Within DFT (PBEsol), ZrO2 + 12.5 at.% Gd (cation basis), orthorhombic Pbca, antipolar, with 3.12% of O sites empty to balance the dopant charge (in-plane lattice fixed to the polar phase's (001) plane at +2% biaxial strain, most stable orientation of this phase, one Zr28Gd4O62 special quasirandom structure) (remark: not checked against measurements; a more distorted form of the stress-free polar phase is lower) is found to have an energy above the polar Pca2_1 film of -23.5 meV per formula unit.
An O atom (neighbours Ga at 1.97 Å (which has 6 O), In at 2.12 Å (6 O), Ga at 2.16 Å (5 O), In at 2.16 Å (6 O)) in In-Ga-Zn oxide (amorphous, 1:4:1 metal atomic ratio) (melt-quench model no. 3, without defects, 1 eV smearing, energy calibration from the experimental ZnO peak position) was studied in r2SCAN with a full core hole (remark: not checked against measurements; a learned potential made the glass), where its O K-edge absorption intensity at the top of peak 1 of 2 (as a cross section) equals 1.09 Mb and its O K-edge XAS peak cross-section (peak 2 of 2) equals 0.82 Mb.